Relaxed structures from a DFT study of randomly placed interstitial O atoms in Ni2Al3 (P-3m1); 12.0 per 100 lattice sites, begun near sites of Ni, with those atoms pushed between the sites instead

They can include metastable forms, forms that only their symmetry keeps from distorting, and reference structures, such as a clean host or a free molecule. Many lattices were held, and may come from another functional. Learned potentials proposed many of the starting structures, and made any amorphous part.

A periodic cell (120 Al, 80 Ni and 24 O atoms), relaxed in PBEsol with the lattice free:
224
Lattice="4.0601 -7.0792 9.8017 -12.0958 -7.0444 -0.0099 6.0195 -10.5314 -9.7102" pbc="T T T"
Ni -2.117 -15.335 -8.917
Ni 4.068 -11.696 -8.908
O -0.024 -12.89 -8.84
Al -1.779 -12.877 -8.179
Al -4.083 -16.414 -8.081
Al 1.698 -12.769 -8.128
Al 3.976 -9.354 -8.033
Ni 3.576 -13.885 -7.459
Ni -3.885 -14 -7.374
Ni 6.05 -10.593 -7.3
Al -1.93 -15.276 -6.482
O -0.018 -15.279 -6.503
Al -6.01 -15.167 -6.525
Al 3.86 -11.561 -6.46
O 2.965 -9.919 -6.494
Al 1.983 -8.265 -6.451
Al -4.045 -18.781 -6.428
Al 1.898 -15.31 -6.436
Al -4.187 -11.754 -6.287
O 5.198 -13.887 -6.186
Al -0.065 -11.724 -6.113
Ni -2.121 -12.954 -5.734
Ni -4.086 -16.503 -5.637
Ni 2.006 -12.9 -5.588
Ni -0.081 -9.319 -5.585
O -5.669 -12.051 -5.138
Al 4.017 -7.487 -4.973
Al -4.023 -14.138 -4.905
Al -0.021 -14.146 -4.943
Al 1.957 -10.497 -4.928
Al 5.801 -10.438 -4.895
Al -2.031 -17.574 -4.798
Al 4.047 -13.962 -4.767
Al -3.85 -21.039 -4.633
Al -2.122 -10.526 -4.626
O -8.14 -12.774 -4.33
Ni -5.934 -15.293 -4.09
Ni -2.009 -8.133 -4.129
Ni -0.067 -18.73 -4.036
Ni 2.05 -15.161 -4
Ni -2.038 -15.108 -3.981
Ni 3.817 -11.626 -3.924
Ni 1.862 -8.32 -3.93
O 1.402 -4.625 -3.58
O -4.614 -19.675 -3.469
Al -6.274 -12.876 -3.532
O 5.446 -14.355 -3.446
O -3.351 -11.12 -3.369
Al -2.027 -12.805 -3.251
O -0.878 -11.296 -3.31
Al -3.975 -16.479 -3.223
Al 0.049 -16.479 -3.244
Al 1.844 -12.856 -3.214
Al -0.136 -9.498 -3.167
Al -4.033 -9.327 -3.175
Al 2.365 -6.101 -3.234
Al -1.84 -20.09 -3.142
Al 3.802 -16.553 -3.141
Al 5.746 -12.588 -3.131
Al 4.017 -9.285 -3.047
Ni -0.019 -14.224 -2.354
Ni -4.005 -14.063 -2.429
Ni -6.159 -10.395 -2.366
Ni -0.099 -7.065 -2.403
Ni -1.969 -17.677 -2.301
Ni 3.698 -14.075 -2.252
Ni 2.006 -10.495 -2.333
Ni -3.884 -21.246 -2.244
Al 0.283 -4.601 -1.951
Al 5.987 -15.241 -1.802
Al -4.105 -18.845 -1.712
Al -5.82 -15.306 -1.686
Al -3.998 -11.648 -1.742
Al -2.077 -8.257 -1.655
Al -1.931 -22.321 -1.604
Al -2.037 -15.324 -1.586
Al -0.116 -11.755 -1.629
Al -8.105 -11.594 -1.572
Al -6.064 -8.12 -1.571
O -5.139 -6.509 -1.603
O 1.095 -20.346 -1.518
Al 0.019 -18.811 -1.511
Al 4.067 -18.812 -1.459
Al 1.934 -15.357 -1.479
Al 3.943 -11.719 -1.457
O 6.027 -11.698 -1.542
Al 1.858 -8.202 -1.536
O 4.562 -8.694 -1.356
Ni -5.968 -12.78 -1.064
Ni 4.13 -16.47 -0.756
Ni 7.985 -16.401 -0.783
Ni -2.128 -13.038 -0.782
Ni 1.896 -12.911 -0.785
Ni -8.065 -9.304 -0.775
Ni -1.892 -5.915 -0.761
Ni 2.133 -5.915 -0.839
Ni 0.017 -2.267 -0.843
Ni -2.152 -19.956 -0.718
Ni -3.954 -16.586 -0.722
Ni -0.092 -16.51 -0.677
Ni -4.062 -9.39 -0.692
Ni -0.045 -9.4 -0.708
Al -7.919 -14.107 -0.555
Al -4.053 -6.976 -0.169
Al -1.962 -3.521 -0.152
Al -5.993 -3.9 -0.136
Al 0.06 -21.052 0.003
Al -2.035 -10.588 0.031
Al -6.058 -10.545 0.026
Al -8.041 -7.033 0.001
Al 6.094 -17.604 0.08
Al 10.061 -17.581 0.08
Al -0.021 -14.149 0.104
Al 7.956 -14.054 0.07
Al 4.07 -13.99 0.093
Al 6.1 -10.778 0.094
Al 1.954 -10.539 0.1
Al 0.121 -6.977 0.091
Al 1.792 -3.697 0.125
Al -2.014 -17.715 0.201
Al 2.023 -17.354 0.231
Al -4.179 -14.175 0.162
Ni -4.061 -11.734 0.689
Ni -2.08 -15.282 0.809
Ni 6.012 -15.219 0.826
Ni -0.059 -11.797 0.809
Ni -8.091 -11.624 0.822
Ni -10.118 -8.252 0.77
Ni -2.003 -8.163 0.786
Ni -3.853 -4.813 0.816
Ni -1.99 -22.263 0.873
Ni -5.982 -8.28 0.921
Ni 0.121 -18.731 1.018
Ni 3.958 -11.62 0.953
Ni -4.034 -18.867 1.102
O 3.85 -7.699 1.116
O -5.4 -14.574 1.546
Al -6.079 -12.874 1.518
Al -8.045 -9.367 1.629
Al 2.554 -6.371 1.566
Al -6.007 -5.85 1.65
O 0.675 -4.016 1.617
Al -1.953 -19.968 1.728
O 2.41 -16.128 1.662
Al -2.109 -12.925 1.676
Al 1.953 -12.869 1.686
Al -3.981 -9.476 1.734
Al -0.056 -9.367 1.724
Al 4.019 -9.377 1.711
Al -3.963 -16.522 1.751
Al -0.191 -16.476 1.811
Al 4.212 -16.516 1.801
Al -1.961 -5.923 1.772
Al -0.136 -2.376 1.794
Al 5.879 -12.992 1.921
Ni -3.997 -7.11 2.277
Ni 8.055 -14.075 2.435
Ni -8.115 -7.073 2.408
Ni -6.028 -17.621 2.535
Ni -6.08 -10.65 2.465
Ni -0.108 -14.048 2.57
Ni 2.005 -10.544 2.554
Ni -9.749 -10.58 2.733
Ni 1.923 -17.814 2.842
Al -5.977 -15.208 3.178
Al 2.006 -15.206 3.23
Al -3.933 -11.761 3.223
Al -0.098 -11.69 3.245
Al 0.306 -4.743 3.243
Al -2.14 -15.255 3.257
Al -7.927 -11.861 3.338
O -3.12 -10.042 3.32
Al -2.128 -8.372 3.293
Al 1.959 -8.251 3.344
Al -5.958 -8.173 3.306
O -0.921 -6.042 3.299
Al 3.954 -11.738 3.378
Al -4.076 -18.95 3.636
O 5.04 -13.218 3.632
Ni 2.131 -5.909 4.046
Ni 0.003 -16.252 4.134
Ni -5.907 -12.851 4.111
Ni -7.933 -9.353 4.057
Ni 4.078 -9.381 4.091
Ni -4.137 -16.55 4.155
Ni -1.984 -12.988 4.215
Ni 1.888 -12.884 4.153
Ni 0.001 -9.411 4.19
Al -0.102 -6.994 4.738
Al -8.027 -14.066 4.825
Al -2.075 -10.573 4.816
Al -2.042 -17.41 4.936
Al -4.02 -14.138 4.865
Al 4.066 -14.101 4.903
Al -4.012 -7.051 4.851
Al -5.952 -10.585 5.002
Al 2.064 -10.554 5.028
Al 5.935 -10.471 5.023
Al -0.007 -14.056 5.066
Ni -2.045 -15.258 5.737
Ni -6.07 -15.176 5.654
Ni -3.912 -11.892 5.747
Ni -0.047 -11.684 5.678
Ni 1.901 -8.061 5.701
Ni -1.932 -8.277 5.767
Al -6.083 -12.859 6.536
Al -4.067 -9.399 6.478
Al 3.917 -9.281 6.524
Al 2.076 -5.831 6.466
Al -4.083 -16.404 6.566
Al 2.016 -12.876 6.604
O -6.917 -11.193 6.588
Al -1.931 -12.921 6.711
Al 0.092 -9.423 6.656
Ni -1.999 -10.537 7.235
Ni -4.124 -14.075 7.332
Ni -0.054 -7.031 7.265
Ni 4.054 -7.093 7.402
Al -6.054 -15.354 8.134
Al 0.14 -11.679 8.157
Al -4.054 -11.597 8.162
O 1.061 -9.962 8.188
Al 1.959 -8.274 8.163
Ni -5.986 -12.979 9.021

A periodic cell (120 Al, 80 Ni and 24 O atoms), relaxed in PBEsol with the lattice free:
224
Lattice="4.0544 -7.078 9.809 -12.1058 -7.0522 -0.0052 6.0154 -10.5209 -9.7129" pbc="T T T"
Ni -2.131 -15.327 -8.921
Ni 4.06 -11.689 -8.906
Al -4.102 -16.407 -8.083
Al 1.685 -12.761 -8.149
Al 3.965 -9.336 -8.033
Ni 3.559 -13.88 -7.463
Ni -3.899 -13.987 -7.384
Ni 6.041 -10.583 -7.3
Al -1.946 -15.269 -6.485
O -0.031 -15.269 -6.504
Al -6.026 -15.163 -6.529
Al 3.845 -11.544 -6.467
O 2.955 -9.896 -6.496
Al -4.062 -18.778 -6.426
Al 1.883 -15.303 -6.435
Al 1.964 -8.227 -6.447
Al -4.195 -11.737 -6.301
O 5.192 -13.873 -6.202
Al -0.064 -11.709 -6.134
Ni -2.127 -12.94 -5.751
Ni -4.1 -16.498 -5.64
Ni 1.994 -12.887 -5.598
Ni -0.085 -9.307 -5.587
O -5.651 -12.07 -5.118
Al 4.018 -7.48 -4.973
Al -4.047 -14.116 -4.917
Al -0.038 -14.128 -4.948
Al 1.951 -10.482 -4.935
Al 5.795 -10.436 -4.898
Al -2.046 -17.557 -4.798
Al 4.037 -13.955 -4.784
Al -3.875 -21.034 -4.624
Al -2.119 -10.518 -4.64
O -8.138 -12.779 -4.311
Ni -5.943 -15.3 -4.092
Ni -2.015 -8.134 -4.122
Ni -0.089 -18.722 -4.032
Ni 2.035 -15.151 -4
Ni -2.057 -15.069 -3.996
Ni 3.806 -11.62 -3.929
Ni 1.863 -8.315 -3.92
O 1.409 -4.636 -3.579
O -4.644 -19.664 -3.468
O 5.438 -14.362 -3.485
Al -6.28 -12.881 -3.515
O -3.333 -11.139 -3.365
Al -2.049 -12.772 -3.254
O -0.867 -11.286 -3.32
Al -3.98 -16.469 -3.227
Al 0.025 -16.465 -3.246
Al 1.829 -12.841 -3.222
Al -0.139 -9.491 -3.164
Al -4.034 -9.337 -3.175
Al 2.385 -6.103 -3.221
Al -2.046 -5.799 -3.19
Al -1.865 -20.081 -3.137
Al 3.781 -16.549 -3.134
Al 5.721 -12.596 -3.121
Al 4.017 -9.281 -3.042
Ni 5.943 -17.559 -2.43
Ni -0.034 -14.207 -2.358
Ni -4.022 -14.06 -2.441
Ni -6.161 -10.403 -2.355
Ni -0.102 -7.067 -2.384
Ni -1.989 -17.677 -2.294
Ni 3.692 -14.065 -2.259
Ni 2.003 -10.489 -2.326
Ni -3.913 -21.233 -2.235
Al 0.287 -4.609 -1.944
Al 5.968 -15.231 -1.807
Al -4.132 -18.829 -1.716
Al -5.826 -15.307 -1.689
Al -4.009 -11.648 -1.734
Al -10.124 -8.289 -1.657
Al -1.96 -22.311 -1.596
Al -2.05 -15.315 -1.595
Al -0.125 -11.742 -1.628
Al -8.108 -11.601 -1.554
Al -2.087 -8.263 -1.648
Al -6.072 -8.125 -1.571
O -5.14 -6.517 -1.605
O 1.069 -20.349 -1.52
Al 0.005 -18.802 -1.507
Al 1.921 -15.339 -1.48
Al 3.936 -11.708 -1.453
O 6.01 -11.67 -1.547
Al 1.858 -8.202 -1.521
Al 4.052 -18.818 -1.425
O 4.571 -8.701 -1.343
Ni -5.975 -12.789 -1.041
Ni 4.114 -16.454 -0.754
Ni 7.973 -16.38 -0.773
Ni -2.118 -13.026 -0.785
Ni 1.886 -12.895 -0.785
Ni -8.069 -9.308 -0.768
Ni 2.143 -5.919 -0.822
Ni 0.015 -2.272 -0.835
Ni -2.177 -19.937 -0.71
Ni -3.964 -16.583 -0.733
Ni -0.105 -16.502 -0.678
Ni -4.072 -9.398 -0.687
Ni -0.052 -9.396 -0.7
Ni -1.898 -5.92 -0.749
Al -7.922 -14.12 -0.535
Al -4.062 -6.983 -0.161
Al -1.967 -3.529 -0.151
Al -6.004 -3.926 -0.146
Al 0.032 -21.049 0.001
Al -6.067 -10.555 0.041
Al -2.041 -10.589 0.04
Al -8.051 -7.035 0.001
Al 6.084 -17.586 0.089
Al 10.046 -17.568 0.089
Al -4.16 -14.144 0.114
Al -0.026 -14.138 0.105
Al 4.062 -13.979 0.088
Al 7.94 -14.017 0.076
Al 6.086 -10.763 0.096
Al 1.952 -10.529 0.109
Al 0.118 -6.976 0.108
Al 1.802 -3.695 0.136
Al -2.038 -17.69 0.231
Al 2.007 -17.348 0.219
Ni -4.07 -11.738 0.705
Ni -2.079 -15.271 0.806
Ni 6.003 -15.204 0.827
Ni -0.062 -11.786 0.816
Ni -8.089 -11.644 0.837
Ni -10.131 -8.26 0.779
Ni -2.01 -8.166 0.795
Ni -3.865 -4.821 0.819
Ni -2.021 -22.252 0.876
O 4.026 -19.944 0.899
Ni -5.996 -8.284 0.925
Ni 0.102 -18.721 1.013
Ni 3.953 -11.616 0.959
Ni -4.059 -18.82 1.118
O 3.891 -7.69 1.143
Al -6.054 -12.929 1.544
Al 2.271 -19.948 1.601
O -5.329 -14.657 1.557
Al -8.056 -9.377 1.638
Al 2.562 -6.377 1.582
O 0.679 -4.023 1.62
Al -1.976 -19.954 1.734
Al -4.085 -16.376 1.716
O 2.382 -16.13 1.661
Al -2.114 -12.923 1.684
Al 1.948 -12.871 1.694
Al -3.992 -9.484 1.746
Al -0.063 -9.368 1.736
Al 4.017 -9.377 1.731
Al -6.022 -5.859 1.656
Al -0.18 -16.457 1.805
Al 4.194 -16.497 1.804
Al -1.972 -5.931 1.787
Al -0.14 -2.383 1.806
Al 5.876 -12.978 1.913
Ni -4.008 -7.113 2.287
Ni -4.057 -21.106 2.436
Ni -8.126 -7.075 2.415
Ni -6.093 -10.666 2.472
Ni -6.042 -17.625 2.559
Ni -0.114 -14.05 2.576
Ni 2.004 -10.546 2.563
Ni -9.76 -10.59 2.746
Ni 1.916 -17.81 2.83
Al -6.015 -15.205 3.222
Al 2.001 -15.201 3.239
Al -3.945 -11.775 3.232
Al 0.306 -4.749 3.246
Al -2.151 -15.277 3.254
Al -0.104 -11.693 3.255
O -3.127 -10.047 3.329
Al -2.139 -8.378 3.307
Al -5.971 -8.185 3.312
O -0.932 -6.041 3.317
Al -7.938 -11.876 3.354
Al 3.954 -11.749 3.391
Al 1.952 -8.255 3.361
Al -4.091 -18.947 3.648
O 5.041 -13.239 3.634
Ni -0.009 -16.26 4.136
Ni -5.921 -12.871 4.111
Ni -7.954 -9.358 4.07
Ni 4.074 -9.39 4.112
Ni 2.127 -5.911 4.055
Ni -4.144 -16.562 4.158
Ni -1.994 -12.996 4.22
Ni 1.887 -12.883 4.165
Ni -0.006 -9.414 4.202
Al -2.087 -10.583 4.822
Al -0.115 -6.998 4.754
Al -4.031 -14.153 4.867
Al -8.046 -14.073 4.852
Al 4.057 -14.09 4.931
Al -4.026 -7.055 4.859
Al -2.051 -17.424 4.95
Al -5.972 -10.594 5.008
Al 2.059 -10.557 5.044
Al 5.936 -10.475 5.039
Al -0.016 -14.062 5.074
Ni -2.054 -15.27 5.74
Ni -6.085 -15.191 5.685
Ni -0.052 -11.691 5.687
Ni 1.893 -8.063 5.718
Ni -3.93 -11.904 5.753
Ni -1.947 -8.282 5.788
Al -6.104 -12.864 6.544
Al -4.081 -9.406 6.485
Al 3.908 -9.287 6.544
Al 2.063 -5.829 6.476
Al -4.091 -16.414 6.577
O -6.943 -11.198 6.599
Al -1.947 -12.929 6.717
Al 0.076 -9.429 6.672
Ni -2.016 -10.547 7.239
Ni -4.141 -14.083 7.341
Ni 4.039 -7.092 7.414
Al 0.127 -11.692 8.164
Al -4.076 -11.606 8.164
O 1.048 -9.969 8.201
Al 1.944 -8.275 8.178
Ni -6.011 -12.982 9.03

A periodic cell (120 Al, 80 Ni and 24 O atoms), relaxed in PBEsol with the lattice free:
224
Lattice="4.0305 -7.0664 9.7948 10.0411 -3.4935 -9.7516 10.034 10.5165 4.8555" pbc="T T T"
Al 12.284 -1.986 -7.982
Ni 9.788 -3.506 -7.12
Al 10.194 -1.134 -6.545
Al 14.135 -0.992 -6.459
O 12.196 -1.303 -6.251
Ni 8.096 -2.242 -5.671
Ni 14.134 1.321 -5.681
Al 14.003 -3.435 -4.9
Al 16.058 0.041 -4.91
Al 18.006 3.532 -4.854
Al 10.034 -3.465 -4.772
Al 12.071 0.015 -4.823
Al 14.04 3.511 -4.84
Ni 12.059 -4.645 -4.153
Ni 9.876 -1.113 -4.111
Ni 5.93 -1.262 -4.048
Ni 15.993 2.347 -3.937
O 13.064 -1.076 -3.682
Al 10.037 -5.787 -3.268
Al 13.967 1.229 -3.255
O 12.068 1.262 -3.267
Al 19.946 4.657 -3.279
Al 16.062 4.753 -3.286
Al 11.837 -2.373 -3.218
Al 16.031 -2.374 -3.242
Al 8.064 -2.318 -3.201
Al 10.142 1.135 -3.224
O 16.928 6.476 -3.227
Al 18.119 1.095 -3.13
Ni 12.084 -7.1 -2.467
Ni 6.118 -3.459 -2.45
Ni 14.015 -3.617 -2.381
Ni 16.017 -0.044 -2.391
Ni 9.944 3.5 -2.384
Ni 17.986 3.459 -2.405
Ni 14.136 3.565 -2.372
Al 13.873 -1.148 -1.927
Al 11.946 -4.721 -1.663
Al 9.987 -1.147 -1.698
Al 12.065 2.307 -1.697
Al 17.91 5.851 -1.713
Al 16.043 -4.63 -1.612
Al 6.079 -1.103 -1.628
O 6.981 0.611 -1.563
Al 7.965 2.264 -1.634
Al 19.988 2.257 -1.572
Al 14.107 5.822 -1.621
Al 14.01 -8.298 -1.549
O 9.972 -4.965 -1.542
Al 8.07 -4.728 -1.545
Al 16.104 2.27 -1.51
O 18.96 0.481 -1.405
Ni 14.02 -5.939 -0.977
Ni 12.095 4.622 -0.952
Ni 20.043 4.754 -0.888
Ni 12.066 -2.39 -0.826
Ni 15.845 -2.283 -0.835
Ni 10.041 1.261 -0.753
Ni 7.991 -2.405 -0.746
Ni 14.098 1.131 -0.737
Ni 16.081 4.593 -0.714
Al 10.056 -3.535 -0.139
Al 8.001 0.04 -0.064
Al 12.007 -0.029 -0.135
Al 4.075 0.068 -0.061
Al 22.056 3.516 -0.051
Al 16.059 7.03 -0.076
Al 18.07 -3.38 -0.037
Al 14.026 3.483 0.041
Al 12.126 -7.058 0.057
Al 16.082 -7.026 0.094
Al 6.021 -3.557 0.089
Al 13.945 -3.611 0.06
Al 16.038 0.008 0.098
Al 18.089 3.43 0.112
Al 10.12 3.549 0.054
Al 12.038 6.953 0.101
Ni 9.937 -1.162 0.748
Ni 13.978 -1.186 0.67
Ni 17.997 5.848 0.741
Ni 4.117 2.362 0.799
Ni 8.184 2.41 0.8
Ni 14.186 5.792 0.84
Ni 12.12 2.247 0.861
Ni 20.156 2.332 0.907
Ni 15.975 2.404 0.916
Ni 8.139 -4.492 0.954
O 14.94 -7.927 1.376
O 17.229 -0.493 1.444
O 16.088 -5.627 1.464
Al 11.988 -2.374 1.533
O 1.35 -0.02 1.484
Al 11.984 -9.477 1.637
Al 14.14 -6.078 1.574
O 5.98 -2.369 1.64
Al 4.086 -2.285 1.58
Al 16.173 -2.239 1.551
Al 20.062 -2.25 1.585
Al 6.108 1.332 1.588
Al 12.051 4.724 1.619
O 11.095 6.397 1.623
O 13.544 -4.315 1.686
Al 7.885 -2.249 1.669
Al 10.067 1.15 1.651
Al 18.022 1.216 1.741
Al 8.041 4.709 1.7
Al 14.008 8.145 1.71
Al 9.988 -5.852 1.817
Al 16.141 4.69 1.775
Al 14.171 1.05 1.949
Ni 12.031 -0.128 2.333
Ni 10 -3.462 2.385
Ni 4.201 0.114 2.407
Ni 12.005 -7.13 2.482
Ni 18.164 -3.584 2.477
Ni 20.136 0.06 2.493
Ni 7.998 0.16 2.473
Ni 10.108 3.457 2.488
Ni 14.059 3.488 2.524
Al 12.217 -4.69 3.02
Al 1.972 -1.093 3.019
Al 18.067 -1.147 3.11
Al 10.046 5.854 3.12
Al 14.102 -1.42 3.156
Al 6.035 -1.22 3.188
Al 9.93 -1.163 3.216
O 13.057 7.616 3.243
Al 12.022 9.251 3.175
Al 9.937 -8.149 3.299
Al 16.053 -4.896 3.271
Al 22.146 -1.133 3.302
Al 12.032 2.283 3.314
Al 20.058 2.398 3.287
Al 7.969 2.5 3.27
Al 16.285 2.51 3.317
O 7.033 4.132 3.25
Al 6.12 5.782 3.275
Al 14.068 5.97 3.304
O 9.035 -6.405 3.386
Al 8.034 -4.74 3.359
O 14.776 0.276 3.595
O 17.287 4.12 3.573
Ni 11.913 -2.43 3.942
Ni 16.172 -2.528 3.956
Ni 20.052 -2.389 3.995
Ni 3.882 -2.222 4.001
Ni 13.921 -6.031 4.149
Ni 6.026 1.105 4.083
Ni 9.923 1.232 4.111
Ni 21.983 1.193 4.075
Ni 12.022 4.616 4.11
Ni 9.959 8.147 4.08
Ni 8.071 -2.396 4.192
Ni 18.201 1.144 4.211
Ni 5.992 -5.782 4.327
Al 11.856 -0.077 4.707
Al 14.153 -3.604 4.802
Al 5.975 -3.475 4.833
Al 16.151 0.01 4.761
Al 12.05 7.072 4.775
Al 8.082 -6.975 4.88
Al 10.055 -3.631 4.855
Al 20.13 -0.119 4.946
Al 14.035 3.575 4.948
Al 10.044 10.44 4.9
Al 11.893 -6.982 4.969
Al 8.01 -0.058 4.973
Al 9.997 3.522 4.978
Al 17.962 3.542 5.249
Ni 5.95 -1.213 5.646
Ni 17.994 -1.245 5.597
Ni 4.029 -4.71 5.718
Ni 12.139 -4.613 5.673
Ni 10.023 -1.298 5.699
Ni 7.939 2.274 5.696
Ni 20.083 2.387 5.678
Ni 13.942 5.834 5.697
Ni 10.035 5.903 5.661
Ni 7.927 -4.652 5.898
O 13.11 -0.413 5.946
O 13.456 2.362 6.123
Al 3.953 -2.361 6.405
Al 15.972 -2.392 6.425
Al 12.236 -2.24 6.383
O 16.476 3.229 6.368
Al 10.081 -5.891 6.612
Al 14.214 0.854 6.583
Al 18.222 0.995 6.61
Al 9.955 1.123 6.552
Al 11.95 4.707 6.554
Al 7.971 -2.304 6.678
Al 16.059 4.99 6.692
Al 5.934 -5.935 6.821
Ni 10.136 -3.48 7.238
Ni 8.02 -7.065 7.285
Ni 5.901 -3.491 7.301
Ni 12.042 7.038 7.266
Ni 16.153 -0.057 7.395
Ni 11.873 -0.045 7.515
Al 12.242 2.375 7.873
Al 16.144 2.409 8.014
Al 8.068 2.271 8.112
Al 14.034 5.827 8.118
Al 9.86 -1.229 8.199
Al 8.067 -4.664 8.255
O 7.859 -1.286 8.421
Al 14.094 -1.271 8.357
O 5.072 -6.268 8.559
Ni 11.985 -2.406 8.926
Ni 10.164 1.097 8.954
Ni 14.166 1.141 8.959
Ni 18.009 1.081 9.032
Ni 12.076 4.66 8.981
Al 10.092 3.47 9.691
Al 14.079 3.456 9.741
Al 10.047 -3.519 9.815
Al 12.155 -0.064 9.847
Ni 12.076 2.275 10.484
Ni 16.134 2.373 10.483
Ni 10.089 -1.069 10.629
Al 8.047 -2.42 11.436
Al 14.161 1.087 11.418
Al 12.135 4.567 11.399
Ni 12.028 0.085 12.247
